## Mo3Si [Pm-3n, no. 223], Li_{Mo}
RPBE on r2SCAN geometries results
remark: not checked against measurements
Li impurity formation energy, referenced to bulk Li and bulk Mo: 1.12 eV

## baddeleyite-type HfO2, Ti_{Hf}-N_{i} complex, μ_tot(q = +3) = 0 μB, μ_tot(q = +2) = 1 μB, q = +2 in a metastable atomic configuration
r²SCAN results
remark: it has rearranged away from the named sites
generalized coordinate change ΔQ, charge states +3/+2: 1.83 amu^½ Å
max. atomic displacement, +3/+2: 0.13 Å

## α-cristobalite SiO2(101) with 4.9 single silanols per nm², reaction O-WCl4* + NH3 → O-WCl3(NH2)* + HCl (co-reactant's ligand exchange; following O-H* + WCl5 → O-WCl4* + HCl; the grafted W is bonded to one O and one OH of the surface), 1.63 nm² cell
RPBE//r2SCAN+rVV10 results
remark: r2SCAN+rVV10 missed its lab check on barriers; a lower path may exist; the saddle may be that of another motion
activation barrier relative to the adsorbed state: 1.17 eV
transition-state energy relative to the separated reactants: -0.19 eV
E_b,rev referenced to the adsorbed products: 0.26 eV
overall barrier height, largest energy difference between any state and a later, higher one, counting desorption: 1.17 eV

## isolated Ir atom dissolved interstitially in a-C:H (H atomic fraction 36%), net charge -1, Fermi energy at midgap, cell average over ground-state sites
PBEsol on r2SCAN geometries results
remark: not checked against measurements; the glass is a bond-switching model; charge or spin leaves the guest in some cells
formation energy in the Ir-rich limit (bulk Ir reference): 2.29 eV
dissolution energy with respect to a free Ir atom: -6.09 eV

## initially bare Au(111), after adsorbing 3.4 F per nm², reaction 1/2 F2(g) → F(surface), 0.87 nm² cell
rev-vdW-DF2//r2SCAN+rVV10 results
remark: r2SCAN+rVV10 missed its lab check
average reaction energy from zero to this coverage: -1.69 eV
interval-averaged reaction energy (coverage from 1.1/nm² to the current coverage): -1.67 eV

## bare β-Ga2O3(010), etch step *GaCl2 + HCl(g) → *GaCl2-Cl + H (on 1 O), where Cl is shared with Ga (HCl splitting its H-Cl bond; once the site has reacted with 2 HCl), 1.37 nm² cell
rev-vdW-DF2//r2SCAN+rVV10 results
remark: not checked against measurements; other bonds change too; the surface is metastable, as it has a lower form
product energy relative to the separated reactants: -1.67 eV

## RuSi [Pm-3m, no. 221], Ta diffusion via vacancies, Si-site substitutional–vacancy pair, vacancy also on the Si site
RPBE on r2SCAN geometries results
remark: not checked against measurements; may not be converged with the cell's size
solute–vacancy binding energy (positive = attractive): 0.36 eV

## •Si≡O3 defect near the interface of SiO2 on Si-strained Si0.75Ge0.25(110), 4.3 Å into the amorphous SiO2 from interface 2, total charge 0, reaction: Si• + H2S → Si-SH + H
RPBE results
remark: one path at one site in one model; the bonds that change differ from those named; an end point may not be fully relaxed; may include a change elsewhere in the stack; only one step of a longer route, starting from an intermediate; not checked against measurements
apparent activation energy relative to the separated neutral dangling bond and gas-phase H2S: 1.58 eV
relative energy of the final state (zero: separated neutral dangling bond and H2S gas molecule): 1.40 eV

## an extra Na atom in amorphous Cu50Zr50, relaxed from the largest voids, mean over sites
PBEsol on r2SCAN geometries results
remark: the same calculation in r2SCAN missed its lab check; a learned potential made the glass; single hops understate the barrier to diffusion
E_m of the easiest single hop: 1.09 eV

## low-density amorphous structure of InGaZnO4 at 5.53 grams per cubic centimetre, O atom (bonded to 1 In and 2 Ga; 3.09 Å from the defect) (the lower in coupling of 2 such) at an O vacancy with one H 2.7 Å away (charge -1; as H on metal; the missing O was bonded to 1 Ga and 2 Zn; the metals nearest to the vacant site are Ga at 1.4 Å, Zn at 1.8 Å, Ga at 2.9 Å, Zn at 3.4 Å and Ga at 3.7 Å)
HSE06 on r2SCAN geometries results
remark: such values missed their lab check; a learned potential made the glass; metals trap two of the electrons, and in HSE06 such forms are almost never as stable as charge +1
nuclear quadrupole coupling constant C_Q of ¹⁷O: 5.41 MHz

## the reaction Ir(MeCp)(chd)(g) + 41/3 O2(g) → Ir(s) + 12 CO2(g) + 25/6 H2(g) + 10/3 H2O(g), chd: 1,3-cyclohexadiene
rev-vdW-DF2 results
remark: this method missed its lab check, putting depositions too far uphill
electronic contribution to the reaction energy: -56.07 eV
free energy change of the reaction at 200 °C, 1 bar of each gas: -59.11 eV
free energy change of the reaction at 300 °C, 1 bar of each gas: -59.67 eV
free energy change of the reaction at 400 °C, 1 bar of each gas: -60.25 eV

## sapphire (Al2O3), Mo_{Al}, charge +2, spin 1/2, about C1 symmetry, nucleus: O with 3 Al at 1.89 to 2.07 Å and 1 Mo at 2.02 Å, 2.02 Å from the atom with the most spin
DD-PBE0 on HSE06 geometries results
¹⁷O A_iso: -4.02 MHz
A_dip(¹⁷O) (A∥ = A_iso + 2A_dip): -6.25 MHz
¹⁷O quadrupolar coupling constant C_Q: 3.13 MHz
Voronoi spin population of the atom: 0.040 electrons

## bromellite (BeO), Fe_{Be}
r2SCAN with HSE06 band edges results
remark: this method missed its lab check on levels
ZPL position for electron capture by a center of charge +1: 5.77 eV
d_FC (electron capture, initial charge state +1): 1.03 eV
average phonon energy for electron capture in charge state +1: 111 meV
lower bound on the HR factor for electron capture at charge +1: 9.3
classical CC-diagram barrier to nonradiative electron trapping by a defect of charge +1: 5.44 eV
emission bandwidth at 300 K for electron capture by a center of charge +1: 0.81 eV

## elementary step CH3CH2OH* → CH3CH2O* + H* on Cl-covered Mo(110) with 8.9 preadsorbed Cl atoms per nm², lateral cell area: 1.12 nm²
harmonic transition-state theory on optB88-vdW//rev-vdW-DF2 results
remark: the same calculation in rev-vdW-DF2 missed its lab check on clean surfaces' barriers; the layer rearranges into a higher form than its reference, and a lower one may exist
log10 of the reverse rate constant in s⁻¹ at 300 °C, per site at unit coverages: 2.5

## Pd(111) (clean surface), surface Pd atom (bonded to 9 Pd, and to C of the adsorbate; 0.1 Å above the adsorbate-free surface's top heavy atom; one of 5 alike) beside reacted W(CO)6 (split into C5O5W (on Pd) and CO (on Pd)), at a coverage of 0.95/nm²
RPBE ΔSCF on r2SCAN+rVV10 geometries results
remark: its lab check passed, but had no case like this; other products may be lower
Pd 3d5/2 core-level binding energy relative to E_F (calibrated against one experimental peak): 335.46 eV
binding energy offset of the palladium 3d5/2 photoemission peak from the substrate's own peak: 0.37 eV

## reaction Ru(PhEt)(chd)* → Ru(cyclo[C(CHCH3)CHCHCHCHCH])(chd)* + H* on Ru(10-11), PhEt: ethylbenzene, chd: 1,3-cyclohexadiene
rev-vdW-DF2 results
remark: this method missed its lab check; an adsorbed state has a lower form, perhaps behind a barrier
reaction barrier measured from the adsorbed reactant: 0.44 eV

## C replacing Si at the coincidence-site interface joining the (001) face of B20 CoSi to the Ta-terminated (0001) face of WC-structured TaN, interfacial solute density of one atom per 1.54 nm², 8:21 surface cells in coincidence at 0°, TaN side strained by -0.5% and -1.5%
RPBE results
remark: not checked against measurements; an idealized interface, with no sites tried inside the TaN; the interface was relaxed in a higher electronic state; the solute relaxes over 1 Å off that site
solute segregation energy to the energetically preferred site from a substitutional site in bulk CoSi (negative if bound): -2.34 eV

## aluminum-doped Zn2SnO4 (P4122) with Al substituting on 3.12% of Zn sites (7.7×10²⁰ cm⁻³), ordered neutral dopants, site CN = 6 (O neighbors), undoped-host lattice (r2SCAN), w/o SOC
LAK on r2SCAN geometries results
remark: not checked against measurements
doping-induced valence band edge shift (aligned at the host cores): -0.016 eV
valence-band-edge spectral weight after doping: 90 %
Al character at the top of the valence band: 0.0 %
doping-induced conduction band edge shift (aligned at the host cores): -0.047 eV
Bloch spectral weight of the CB edge: 100 %
Al contribution to the conduction band minimum: 0.5 %

## amorphous mixed oxide of indium, gallium and zinc in the atomic proportions 3:1:1, O atom (of a hydroxyl; neighbours In at 2.23 Å (which has 6 O), In at 2.24 Å (6 O), Zn at 2.34 Å (6 O); H at 0.974 Å; 0.97 Å from the defect) at interstitial H (charge +1; as a hydroxyl; nearest metals In at 2.4 Å, Zn at 2.5 Å, Zn at 2.6 Å, In at 2.6 Å and In at 2.6 Å)
LAK with a full core hole on r2SCAN geometries results
remark: such values missed their lab check; a learned potential made the glass
change in oxygen K-edge X-ray absorption onset energy from that of the same atom without the defect: 1.84 eV
ΔE_centroid (O K-edge XAS, relative to the same atom without the defect): 0.86 eV

## Ruddlesden-Popper-type Ba4Hf3O10, (001) orientation, film under -2% biaxial strain, in Cmca (now Cmce)
HSE06 on r2SCAN+rVV10 geometries results
remark: not checked against measurements
calculated E_gap: 5.23 eV

## H/Si(100)-(2×1) (1 ML, one H per dimer atom), C atom (in C11H21O2; bonded to 3 H and C; one of 6 alike) of reacted 2,2,6,6-tetramethyl-3,5-heptanedione (enol) (turned into C11H21O2 (with H from the slab, on Si)), at a coverage of 0.42/nm²
r2SCAN ΔSCF on r2SCAN+rVV10 geometries results
remark: not checked against measurements; other products may be lower
core-level C 1s binding-energy shift (relative to C bonded to 3 H and C in gaseous Hthd, a mean over 6 such atoms): -0.95 eV
initial-state part of the C 1s shift (relative to C bonded to 3 H and C in gaseous Hthd, a mean over 6 such atoms): -0.14 eV
final-state (screening) part of the C 1s shift (relative to C bonded to 3 H and C in gaseous Hthd, a mean over 6 such atoms): -0.81 eV

## rhombohedral LaAlO3 [R-3c, no. 167], Fe hopping between interstitial positions, path: the lowest for long-range travel along one line, charge +3
r²SCAN results
remark: rough, as the host's stress is far from linear; a rival form or path lies close; the supercell may bias an open shell's anisotropy; not checked against measurements
lowest principal value of the migration dipole tensor, P_saddle − ⟨P_ground⟩ with the ground state averaged over its orientations (positive when it dilates the lattice): -5.7 eV
intermediate principal value of the saddle-point elastic dipole tensor relative to the orientation-averaged ground state (positive = expansive): -2.4 eV
max. principal value of the migration dipole tensor, transition state minus orientational average of the ground state (> 0 for expansion): 27.9 eV

## 2H-AlN, Mg_{Al}-Si_{Al} complex, charge +1, spin 1/2, about C1 symmetry, nucleus: Al with 4 N at 1.86 to 1.91 Å, 1.9 Å from the atom with the most spin
PBEsol on HSE06 geometries results
remark: the sign means little, as η is near 1
²⁷Al nuclear quadrupole coupling constant (NQCC): -4.10 MHz

## the reaction CH3CH(CH3)OH* → CH3CH(CH3)O* + H* on Rh(111) precovered with 2.5 Me-amd per nm², 1.57 nm² cell, Me-amd: N,N'-dimethylacetamidinate
harmonic transition-state theory on RPBE//rev-vdW-DF2 results
remark: any barrier to entering the layer is left out; may be too fast, as any rise to the separated fragments isn't counted
base-10 logarithm of the reaction probability per incident gas molecule at 300 °C, if not blocked by the layer: -17.7